Calculated properties

When ZrIrFe (Imma) is calculated with GGA-PBEsol, the magnetization M is 0.60 μB per atom.
We ran r²SCAN on La substituting for Sr in Sr2PdCu3Sn4 (C222) (1 in 6) and found that its density of states within about 0.4 eV of the Fermi energy is 0.426 states/eV per atom.
When the SrLaAgSTe2 (010) surface (Cmcm, No. 63) (d_slab = 21.6 Å) is calculated with HISS, the theoretical lowest direct bandgap is 2.040 eV.
We ran HSEsol on B substituting for C (site 5 of 6) in HfTaNbC3 (P3m1) (1 in 24) (remark: doubtful: this method may have relaxed the cell to another structure than the given one) and found that its density of states within about 0.4 eV of the Fermi energy is 0.265 states/eV per atom.
When Al substituting for Ag in Ag (Fm-3m) (1 in 27) is calculated with HSE06, the substitution energy is -0.16 eV.
When a neutral Ru vacancy (site 1 of 3) in WMoRu5Co (Amm2) (32-atom cell, from the pure elements) is calculated with BEEF-vdW (remark: doubtful: it includes the strain energy of another functional's geometry), the formation enthalpy is 2.59 eV.
We ran LDA on the (010) surface of ScInN2 (Pmc21) (18.3 Å film) (remark: doubtful: it includes the strain energy of another functional's geometry) and found that its surface energy γ is 1.53 J/m^2.
When the RbTlS (110) surface (C2/m, No. 12) (d_slab = 12.6 Å) is calculated with HISS, the electron affinity (EA) is 2.07 eV.
We ran r²SCAN on neutral helium at an interstitial site (He(i)) in Ca2CoNiN2 (Pmmm, No. 47) (24-atom host supercell) and found that its largest displacement magnitude among host-lattice atoms is 0.463 Å.
We ran r²SCAN on Ti4SnC2Se (P-6m2, No. 187) and found that its length of lattice vector a is 3.215 Å, its lattice parameter c is 12.67 Å, its crystal density is 6.047 g/cc, its mean nearest-neighbor separation is 2.311 Å and its shortest interatomic contact is 2.147 Å.
When double perovskite Sr2AlTaO6 (Fm-3m) is calculated with HISS, the theoretical largest energy gap near the Fermi level is 6.137 eV and the theoretical E_LUMO − E_HOMO is 6.137 eV.
When the ordered Cd0.75Zn0.25Se0.75Te0.25 (010) surface (Cm, No. 8) (d_slab = 8.6 Å) is calculated with r2SCAN+rVV10, the valence band maximum below the vacuum level is 5.93 eV.